Calculated properties

At the r2SCAN+rVV10 level, the (411) facet of cubic Cs4SiTe4 [P-43m, #215] shows an E_surf of 0.17 J m-2.
At the r²SCAN level, the (11-21) facet of hexagonal B2Fe3Gd [P6/mmm, #191] (remark: perhaps lowered by a distortion) shows an E_surf of 1.98 J m-2.
According to r²SCAN, the (20-25) facet of rhombohedral Cu3GaMn2 [R-3m, #166] has an E_surf of 1.84 J m-2.
At the r²SCAN level, the (10-3) surface of V6SiC3 [P21/m] shows an E_surf of 2.39 J m-2.
According to r²SCAN, the (011) surface of Mn5Fe5Si6 [Amm2] has an E_surf of 2.04 J m-2.
According to GGA-PBEsol, the (21-32) facet of hexagonal BaCoPd4 [P-6m2, #187] has an E_surf of 1.38 J m-2.
According to r²SCAN, the (010) facet of orthorhombic AuS2Tl [Cmcm, #63] has an E_surf of 0.12 J m-2.
According to r²SCAN, the (10-1) facet of triclinic La6Mg5O24Ti5 [P-1, #2] has an E_surf of 1.15 J m-2.
According to r²SCAN, the (11-1) surface of NaTcO(AsO4) [C2/c] has an E_surf of 0.60 J m-2.
At the r²SCAN level, the (112) facet of tetragonal BeNa2O2 [I-42d, #122] (remark: may be polar) shows an E_surf of 0.41 J m-2.
At the r²SCAN level, the (100) facet of cubic AgCs3O [Pm-3m, #221] shows an E_surf of 0.11 J m-2.
According to r2SCAN+rVV10, the (001) facet of orthorhombic As4FeK3MnTi [Aem2, #39] has an E_surf of 0.28 J m-2.
At the r²SCAN level, the (021) facet of monoclinic CsFeSe2 [C2/c, #15] shows an E_surf of 0.33 J m-2.
According to GGA-PBEsol, the (11-23) surface of MgVMo3N6 [P-6c2] has an E_surf of 2.31 J m-2.
According to r²SCAN, the (001) facet of larnite (Ca2O4Si) has an E_surf of 0.98 J m-2.
At the r²SCAN level, the (10-11) facet of hexagonal AlMn3Ti2 [P63/mmc, #194] shows an E_surf of 2.12 J m-2.
At the r²SCAN level, the (210) facet of monoclinic Li6Mn2N2OS [Pc, #7] (remark: perhaps lowered by a distortion) shows an E_surf of 0.88 J m-2.
According to r2SCAN+rVV10, the (103) facet of tetragonal AgAs4InSn2 [I-4, #82] has an E_surf of 0.69 J m-2.
At the r²SCAN level, the (10-1) facet of monoclinic AsGaSe [Pm, #6] (remark: may be polar) shows an E_surf of 0.36 J m-2.
According to r²SCAN, the (01-18) facet of rhombohedral O2ScSn [R-3m, #166] has an E_surf of 0.73 J m-2.
At the r²SCAN level, the (010) surface of W2GeSi3 [Pmma] shows an E_surf of 2.26 J m-2.
According to r²SCAN, the (111) facet of orthorhombic As3Ir4 [Pnma, #62] has an E_surf of 1.09 J m-2.
According to r²SCAN, the (201) facet of tetragonal B2CoW2 [P4/mbm, #127] (no spin) has an E_surf of 3.05 J m-2.
According to r²SCAN, the (10-1) facet of monoclinic C2O6RbSc [C2/c, #15] has an E_surf of 0.37 J m-2.